optB88-vdW//rev-vdW-DF2 run on step with initial state CH* and final state C* + H* on Mo (111) (remark: not checked against measurements) finished: reaction energy at infinite separation of the adsorbed species = 0.02 eV
rev-vdW-DF2 run on CH3C(C)CHCCH3 adsorbed on Ru(0001) (remark: this method missed its lab check) finished: ΔE_form (ref. CH4(g) and H2(g)) = 4.02 eV
r2SCAN meta-GGA run on Te solute at the Σ5(310)[001] STGB in fcc Ag, A = 1.07 nm² per solute (remark: only its sign was checked against measurements) finished: Rice-Wang change in work of separation per solute atom, solute left in its as-cleaved position (negative if embrittling) = -0.76 eV, work of separation with solute minus that without, per area (solute not moved to another surface site after cleavage) = -0.11 J m-2
B2GP-PLYP-D3(BJ)//ωB97X-D3(BJ) run on gaseous AsFCl2, name: dichlorofluoroarsine finished: vertical IP = 11.19 eV
ωB97M-V//ωB97X-D3(BJ) run on dissociation of WF5(NCO)⁻ into WF4(NCO) and F⁻ in the gas phase (remark: not checked against measurements) finished: D(0 K) = 4.79 eV
r2SCAN+rVV10//rev-vdW-DF2 run on surface step SiH4* + F* ⟶ SiH3* + HF* on RuSi(110) with the CsCl structure and mixed Ru/Si termination (remark: the same calculation in rev-vdW-DF2 missed its lab check) finished: Ea relative to separately adsorbed reactants = 1.35 eV
r2SCAN+rVV10 run on (2×1)-reconstructed Si0.5Ge0.5(100) surface with every dimer atom capped by a single Cl, after adsorbing 1.6 × 10¹⁴ O atoms/cm², reaction 1/2 O2(g) → O(surface), 1.23 nm² surface cell (remark: this method missed its lab check on metals; a rebuilt layer, which a real surface needn't reach; one random arrangement of the alloy) finished: mean energy change of the reaction on going from zero to this coverage = -3.74 eV, mean energy of reaction for raising the coverage from 0.8 per nm² to this value = -3.77 eV
transition-state theory on ωB97M-V//r2SCAN+rVV10 run on amorphous HfO2 with 6.7×10¹⁴ OH/cm², reaction O-H* + Ru(tmm)(CO)3 → O-Ru(CO)3(tmm·H)* (Ru(tmm)(CO)3 = tricarbonyl(trimethylenemethane)ruthenium) at a full inhibitor layer of (dimethylamino)trimethylsilane (bound by SiMe3(NMe2) + H* → SiC3H9* + C2H7N; 2.5 per nm²), 1.19 nm² periodic slab, gas held at 10 Pa (remark: not checked against measurements; from a constrained structure, not a true saddle; one patch of a glass that a learned potential made; the product can fall back, so it assumes a further step that takes 1 s; with estimated vibrations) finished: log10 of net reaction events per site per second at 150 °C, disregarding competing reactions = -20.4, log10 of net reaction events per site per second at 250 °C, disregarding competing reactions = -17.8, log10 of net reaction events per site per second at 350 °C, disregarding competing reactions = -17.2
ωB97M-V//ωB97X-D3(BJ) run on gaseous tBuSH, name: tert-butanethiol finished: vertical IP = 9.04 eV, adiabatic ionization energy (AIE) = 8.92 eV
r2SCAN on HSE06 geometries run on HfSiO4 (I41/amd), vacancy of O next to a vacancy of Si, charge -3, spin 1/2, about Cs symmetry, nucleus: O with 1 Si at 1.62 Å and 2 Hf at 2.14 to 2.24 Å, 2.14 Å from the atom with the most spin finished: spin-up minus spin-down electron count in the atom's Voronoi cell = 0.018 electrons
PBE0-D3(BJ)/SMD//B3LYP-D4 with no outer waters run on electrode reaction [SnCl(OH)4(H2O)]⁻ + 2 H⁺ + 2 e⁻ = [SnCl(OH)2]⁻ + 3 H2O in water (remark: the same calculation in ωB97M-V/SMD missed its lab check; the method's mean absolute error on like measurements is 0.38 V) finished: standard-state reduction potential referenced to SHE = 0.39 V
PBE0-D3(BJ) run on the gas-phase reaction TaCl4(OiPr) → TaCl4 + OiPr finished: Ta-O bond length to the leaving ligand in the reactant = 1.809 Å, total Mayer-Wiberg bond order to the leaving ligand = 1.23, k_rel (relaxed force constant) of the bond undergoing dissociation = 481 N/m, atoms-in-molecules (AIM) charge on the leaving ligand in the reactant = -0.44 e, non-ZPE-corrected dissociation energy to fragments in their unrelaxed geometries = 502 kJ mol⁻¹
r2SCAN+rVV10 run on RP-phase Sr2TiO4 co-doped with 2 La and 2 Na at the Sr site per 4 f.u., lowest arrangement found, stress-free, space group Cmm2, the ideal Ruddlesden-Popper cell's axes a ≤ b (remark: not checked against measurements; includes local shifts around the defects) finished: mean polar off-centring of titanium along the a axis = 0.000 Å, average b-axis polar displacement of titanium atoms = 0.000 Å, avg. Ti polar shift ∥ c = 0.092 Å
RPBE//rev-vdW-DF2 run on cleavage of hydrogen from surface-bound AlH(CH3)2Cl, with Al(CH3)2Cl and H both staying adsorbed, on Al3Ti(110) terminated by aluminum (remark: this method puts whole depositions too far uphill; an adsorbate has partly split) finished: reaction energy at infinite separation of the adsorbed species = 0.15 eV
r2SCAN with semicore states run on amorphous InGaZnO4 (cooled at 3 K/ps), O atom (bonded to 3 In and 1 Zn at 2.11 to 2.17 Å), defect-free, quenched sample 3 (remark: such values missed their lab check; a learned potential made the glass) finished: ¹⁷O quadrupole coupling C_Q (eQV_zz/h) = 3.52 MHz
B2GP-PLYP-D3(BJ)//ωB97X-D3(BJ) run on gas-phase dissociative ionization e⁻ + CoCl2(SMe2) → CoCl2⁺ + Me2S + 2 e⁻ (remark: not checked against measurements) finished: thermochemical threshold at 0 K = 11.64 eV